Relaxed structures from a DFT study of the reaction Ru(hfac)2(CO)2* → Ru(CF3C(O)CC(CF3)O)(hfac)(CO)2* + H* on Ru(0001) precovered with 13.2 Al per nm²

They can include metastable forms and reference structures, such as a clean host or a free molecule. Learned potentials proposed many of the starting structures, and made any amorphous part.

A slab (Al21Ru100), relaxed in rev-vdW-DF2 with the first 50 atoms held:
121
Lattice="13.5531 0 0 -6.7765 11.7373 0 0 0 30" pbc="T T F"
Ru 0 1.565 6
Ru 2.711 1.565 6
Ru 5.421 1.565 6
Ru 8.132 1.565 6
Ru 10.842 1.565 6
Ru -1.355 3.912 6
Ru 1.355 3.912 6
Ru 4.066 3.912 6
Ru 6.777 3.912 6
Ru 9.487 3.912 6
Ru -2.711 6.26 6
Ru 0 6.26 6
Ru 2.711 6.26 6
Ru 5.421 6.26 6
Ru 8.132 6.26 6
Ru -4.066 8.607 6
Ru -1.355 8.607 6
Ru 1.355 8.607 6
Ru 4.066 8.607 6
Ru 6.776 8.607 6
Ru -5.421 10.955 6
Ru -2.711 10.955 6
Ru 0 10.955 6
Ru 2.711 10.955 6
Ru 5.421 10.955 6
Ru 1.355 0.782 8.138
Ru 4.066 0.782 8.138
Ru 6.777 0.782 8.138
Ru 9.487 0.782 8.138
Ru 12.198 0.782 8.138
Ru 0 3.13 8.138
Ru 2.711 3.13 8.138
Ru 5.421 3.13 8.138
Ru 8.132 3.13 8.138
Ru 10.843 3.13 8.138
Ru -1.355 5.477 8.138
Ru 1.355 5.477 8.138
Ru 4.066 5.477 8.138
Ru 6.777 5.477 8.138
Ru 9.487 5.477 8.138
Ru -2.711 7.825 8.138
Ru 0 7.825 8.138
Ru 2.711 7.825 8.138
Ru 5.421 7.825 8.138
Ru 8.132 7.825 8.138
Ru -4.066 10.172 8.138
Ru -1.355 10.172 8.138
Ru 1.355 10.172 8.138
Ru 4.066 10.172 8.138
Ru 6.777 10.172 8.138
Ru 5.421 1.56 10.241
Ru 8.132 1.561 10.25
Ru -1.358 3.916 10.246
Ru 4.063 3.907 10.231
Ru 6.782 3.916 10.236
Ru 9.482 3.913 10.236
Ru -2.703 6.26 10.235
Ru 2.712 6.263 10.241
Ru 5.426 6.261 10.25
Ru -4.068 8.609 10.239
Ru -1.349 8.611 10.245
Ru 4.063 8.605 10.246
Ru 6.783 8.605 10.235
Ru -5.42 10.952 10.247
Ru 5.42 10.954 10.25
Ru -0.004 1.562 10.252
Ru 2.711 1.564 10.256
Ru 10.841 1.565 10.25
Ru 1.358 3.912 10.254
Ru 0.007 6.259 10.255
Ru 8.129 6.262 10.257
Ru 1.357 8.604 10.252
Ru -2.707 10.958 10.256
Ru -0.001 10.954 10.25
Ru 2.712 10.952 10.251
Ru 5.425 3.153 12.342
Ru 4.088 5.452 12.34
Ru 9.503 5.495 12.347
Ru -2.729 7.811 12.35
Ru 5.453 7.816 12.347
Ru 1.356 0.769 12.38
Ru 4.071 0.788 12.402
Ru 6.775 0.797 12.404
Ru 9.481 0.789 12.395
Ru 12.193 0.777 12.382
Ru -0.005 3.132 12.378
Ru 2.72 3.131 12.37
Ru 8.125 3.14 12.359
Ru 10.826 3.148 12.385
Ru -1.359 5.485 12.362
Ru 1.373 5.472 12.398
Ru 6.773 5.47 12.395
Ru -0.008 7.819 12.409
Ru 2.732 7.811 12.403
Ru 8.14 7.826 12.397
Ru -4.064 10.155 12.366
Ru -1.362 10.16 12.411
Ru 1.358 10.167 12.399
Ru 4.08 10.155 12.403
Ru 6.78 10.155 12.363
Al 5.379 4.637 14.445
Al -0.008 1.553 14.472
Al 2.682 1.583 14.482
Al 10.814 1.638 14.487
Al 8.082 1.72 14.493
Al 5.37 1.806 14.481
Al 1.389 3.88 14.481
Al -1.485 4.02 14.47
Al 9.12 4.225 14.464
Al 2.912 6.113 14.474
Al -0.039 6.217 14.493
Al -4.009 7.022 14.456
Al 6.766 7.081 14.462
Al -1.566 8.478 14.487
Al 4.263 8.463 14.48
Al 1.387 8.55 14.482
Al -5.422 10.687 14.462
Al -2.788 10.926 14.496
Al 5.491 10.893 14.491
Al -0.042 10.981 14.488
Al 2.725 10.951 14.491
